Simulation summary

r²SCAN+SOC run on V6WFe5 (Immm) finished: m_orb(W) for M ∥ c = -0.015 μ_B, W orbital magnetic moment (spin quantization axis along b) = -0.014 μ_B
r²SCAN+SOC run on Sc4CoRh3 (P4/mmm) finished: MAE per unit volume = -0.019 MJ/m³, magnetocrystalline energy = -0.016 meV per magnetic atom
r2SCAN meta-GGA run on FeCu4ZnAl2 (P4/mmm) finished: Ranganathan–Ostoja-Starzewski anisotropy index = 6.3
r²SCAN+SOC run on Ruddlesden-Popper Sr3Fe2O6 finished: MAE per unit volume = -0.41 MJ/m³, magnetocrystalline energy = -0.19 meV per magnetic atom
r2SCAN meta-GGA run on Ba2LaAu (P4mm), 197Au Mössbauer spectrum finished: quadrupole splitting (QS) at the Au site = -0.81 mm/s, EFG tensor eigenvalue Vzz for Au = -7.63 ×10²¹ V/m², EFG asymmetry parameter η at the Au site = 0.00
r2SCAN meta-GGA run on Sc3IrAg (Cmcm), Ir-193 Mossbauer data finished: quadrupole splitting (QS) at the Ir site = -0.83 mm/s, EFG tensor eigenvalue Vzz for Ir = -5.39 ×10²¹ V/m², EFG asymmetry parameter η at the Ir site = 0.06
GW (G₀W₀@HSE06) run on orthorhombic Cu2CdGeSe4 finished: theoretical minimum vertical gap between the valence and conduction bands = 1.24 eV, theoretical band gap with SOC = 1.21 eV, theoretical spin-orbit-corrected direct band-gap energy = 1.21 eV; vs measured: band gap 1.2 eV (wurtz-stannite, 300 K, direct)
r²SCAN+U+rVV10 run on CsFeCl4 (Pnma) finished: Ranganathan–Ostoja-Starzewski anisotropy index = 3.6